Simulation summary

Crystal  Symmetry  Case  Functional  Remark  Highest optical phonon frequency at Γ [cm^-1]
wurtzite-derived Mg₂N₃Sb  #36  -  DFT (PBEsol)  without LO-TO splitting  731
In2Al3N5  R-3m  -1% uniaxial strain along [11-20]  DFT (PBEsol)  without LO-TO splitting  722
rhombohedral AsIMgSr  #166  -  PET-OMat-S+D3(BJ) (machine-learned potential)  without LO-TO splitting  293
monoclinic La₄N₂Se₃  #15  -  hybrid DFT (HSE06)  without LO-TO splitting  531
NaAgIn2S4  I-4  -  DFT (PBEsol)  without LO-TO splitting  318
monoclinic CSi₆Sn  #6  -  DFT (PBEsol)  without LO-TO splitting  731
rhombohedral LiO₆Sc₂Ta  #146  (0001) plane strained biaxially by +2.25%  DFT (PBEsol)  without LO-TO splitting  716
tetragonal BeCaSe₂  #122  -  PET-OMAD-S (machine-learned potential)  without LO-TO splitting  501
trigonal Al₃GaN₂P₂  #156  -  PET-OMat-S (machine-learned potential)  without LO-TO splitting  675
TlF  P4/nmm  -  DFT (LDA)  without LO-TO splitting  234
rhombohedral Cd₃S₃TeZn  #160  -  DFT (PBEsol)  without LO-TO splitting  274
Hf2Mn  I4/mmm  on the lattice of Ta2Mn  DFT (r2SCAN)  without LO-TO splitting  243
rhombohedral AuSr₂Zn  #160  -  DFT (PBEsol)  without LO-TO splitting  171
orthorhombic As₂MgSr₂  #36  -  DFT (r2SCAN)  without LO-TO splitting  282
HfHgSe2  P3m1  -  DFT (PBEsol)  without LO-TO splitting  224
GaAlP2  R3m  -  PET-OMAD-S (machine-learned potential)  without LO-TO splitting  444
Pb3SnSTe3  R3m  +2% uniaxial strain along [0001], other dimensions held  hybrid DFT (HSE06)  without LO-TO splitting  184
cubic AuCl₃CsK₃  #221  (111) plane strained biaxially by -1.5%  DFT (r2SCAN)  without LO-TO splitting  166
orthorhombic K₂LiNaSSe  #25  (100) plane strained biaxially by +1%, remaining dimensions unchanged  r2SCAN+D3(BJ)  without LO-TO splitting  305
rhombohedral CCsO₃  #167  -  DFT (PBEsol)  without LO-TO splitting  1432
monoclinic CuRhTe₄  #10  -  DFT (PBEsol)  without LO-TO splitting  213
MgCdHgSe3  P3m1  -  PET-OMat-S (machine-learned potential)  without LO-TO splitting  272
Ti2Ag  I4/mmm  -  hybrid DFT (HSE06)  without LO-TO splitting  307
tetragonal Pb₆Se₇Sn  #139  -  DFT (r2SCAN)  without LO-TO splitting  152